Compound & Space group & System & Theory & Remark & Result \\
\hline
[Ga(C2H3O2)3(H2O)3](aq) & - & octahedral, singlet, ligand bound by 3 carboxyl O; ligand, in any protonation state: acetate & ωB97M-V/SMD//B3LYP-D4 with no outer waters & - & smallest Wiberg index between gallium and a coordinated carboxyl oxygen 0.45; highest Ga–O(carboxyl) Wiberg bond order 0.46; smallest Ga–O(water) Wiberg bond index (WBI) 0.37; max Wiberg BO for Ga–aqua bonds 0.38 \\
HfO2(-111) (monoclinic, fluorinated surface, 18.3 F/nm²) & - & reaction HfCl* + 3 F* → Hf vacancy + HfF3Cl(g) at a top Hf atom (originally bonded to 6 F; already out on the surface, 6.3 Å from its lattice site), in a rebuilt form of the surface, 1.31 nm² cell & rev-vdW-DF2//r2SCAN+rVV10 & not checked against measurements; the surface has many rebuilt forms, and lower ones may exist; the surface is metastable, as it has a lower form & energy required for desorption of the etch product 1.98 eV \\
a free-standing (111) film of 6 cation layers cut from monoclinic (P21/c) Hf0.5Zr0.5O2 & - & Hf and Zr in alternate planes, bare, doped with 2 La for Hf and 1 O vacancy per 49 Å² cell, dopants in the middle layers & r2SCAN+rVV10 & not checked against measurements & average change in bond vectors upon doping, cation layer 1 counted inward from the surface, mean over both sides 0.10 angstrom; average change in bond vectors upon doping, cation layer 2 counted inward from the surface, mean over both sides 0.19 angstrom; average change in bond vectors upon doping, cation layer 3 counted inward from the surface, mean over both sides 0.46 angstrom \\
α-Al2O3 & R-3c & beryllium substitutional on aluminum (Be_Al), charge 0, spin 1/2, about C1 symmetry, nucleus: O with 3 Al at 1.87 to 2.00 Å, with the most spin & HSE06 & - & ¹⁷O principal hyperfine coupling constant (smallest in magnitude) 68.2 MHz; ¹⁷O A-tensor eigenvalue of intermediate magnitude 68.4 MHz; largest-magnitude principal value of the ¹⁷O hyperfine tensor -292 MHz; core-polarisation term of the isotropic ¹⁷O HFCC 101 MHz \\